With r2SCAN meta-GGA, we obtain for the TaN (43-73) twin boundary (WC type) a smallest distance between two N atoms of 2.72 angstrom, a shortest N–Ta interatomic distance of 2.09 angstrom and a smallest distance between two Ta atoms of 2.78 angstrom.